{"compound": "wurtzite-structured Ga0.67Sc0.33N(0001) thin film with rhenium (0001) top and bottom electrodes shorted together", "system": "8 cation planes thick, ordered alloy with zigzag chains of the rarer cation, hcp Re strained to fit the film, single domain, at the interface that the polarization points away from", "method": "r²SCAN+rVV10", "remark": "not checked against measurements; an interface reacted", "height of the first electrode layer above the film's outermost cations [Å]": 2.42, "rumpling of the electrode's first atomic plane [Å]": 0.21, "areal charge density σ of the nearer electrode half from Bader analysis [e/nm²]": 5.16, "average net Bader charge of the outermost N in the film [e]": -1.46, "max. height of film N above the film's terminating cation layer [Å]": 1.24}
{"compound": "reaction Ru(chd)* → Ru(cyclo[CH2CHCHCHCHCH])* + H* on Ru(10-15) precovered with 13.3 O per nm²", "system": "1.35 nm² cell, chd: 1,3-cyclohexadiene", "method": "rev-vdW-DF2", "remark": "the barrier may be too high, as the path starts above the reactants' lowest state; the search may have missed a lower arrangement of the layer; the barrier may be too low, as DFT didn't follow the whole path", "stretched C-H bond length in the TS geometry (bond breaking) [Å]": 1.60, "magnitude of the imaginary frequency at the transition state in the rigid-slab approximation [cm-1]": 517, "q_ads(TS), net Bader charge [e]": 1.27, "ZPE(TS) − ZPE(reactant state) [eV]": -0.12}
{"compound": "AlTi2C", "space_group": "P63/mmc, no. 194", "system": "K substitutional on Ti", "method": "r2SCAN meta-GGA", "Bader charge on K [e]": 0.59, "K magnetic moment [Bohr magnetons]": 0, "relaxation volume [Å3]": 16.2, "closest K-C contact [Å]": 2.77, "closest K-Al contact [Å]": 2.93, "closest K-Ti contact [Å]": 3.23}
{"compound": "a 3-atom Fe cluster on a free monolayer of MoS2, with one top S in 16 missing", "system": "unreacted with the surface", "method": "rev-vdW-DF2", "remark": "the same calculation in r2SCAN+rVV10 missed its lab check; rests on an intact structure that is metastable against reacting with the surface", "heaped or upright minus flat-lying energy difference [eV]": 0.64}
{"compound": "single silicon vacancy near the boundary between SiO2 and (001) Si0.75Ge0.25 epitaxially strained to Si", "system": "0.9 Å deep in Si0.75Ge0.25 from interface 1, site coordinated by 2 O and 2 Si", "method": "HISS", "remark": "one site in one model; the defect moves or rebonds away from this site; includes a wider rearrangement of the stack; not converged with the cell's size; the same calculation in HSE06 missed its lab check", "(0/-1) charge transition level above the VBM of Si0.75Ge0.25 [eV]": 0.80}
{"compound": "second transition state in the aqueous cleavage of the Si-Cl bond of SiH(SiH3)2-Cl (a cluster model of silicon after a halogen's etch) by HF", "system": "3 further explicit waters, etchant at 1 mol/L, associative path; at this point: H transfer", "method": "B3LYP-D4/C-PCM", "Si–Cl_LG distance (LG: leaving group) [Å]": 2.853, "imaginary frequency magnitude [cm-1]": 203}
{"compound": "Ce-substituted rutile TiO2 (1 Ce_Ti per 16-f.u. cell)", "system": "stress-free, space group Cm, the ideal rutile cell's axes a ≤ b", "method": "PBEsol on r²SCAN+rVV10 geometries", "remark": "not checked against measurements; the rutile cell can't hold a distortion that may lower it", "mean Born dynamical charge of titanium in the a direction [e]": 6.12, "average Born effective charge of Ti along the b axis [e]": 6.12, "mean titanium Born dynamical charge along c [e]": 7.50, "mean Born dynamical charge of cerium in the a direction [e]": 5.64, "average Born effective charge of Ce along the b axis [e]": 5.72, "mean cerium Born dynamical charge along c [e]": 6.96}
{"compound": "Ag atom inserted into amorphous Al2O3", "system": "charge state +1, averaged over cells", "method": "r2SCAN meta-GGA", "remark": "not checked against measurements; a learned potential made the glass; a lower path may be missing; the glass settles at the lowest site, which raises the barrier", "migration barrier over 10 Å from the lowest-energy site [eV]": 2.51}